Calculated properties

Mo((CH3)3CN)2(N(CH3)2)2 adsorbed on Mo(110) precovered with 14.3 Al per nm², cell cross-section 1.75 nm^2 by rev-vdW-DF2 => minimum adsorbate–surface Mo–Al distance 2.63 Å, minimum adsorbate–surface N–Al distance 1.93 Å, maximum C–C bond distance in the adsorbate 1.55 Å, longest intra-adsorbate Mo-N bond length 2.32 Å, longest intra-adsorbate C-N bond length 1.51 Å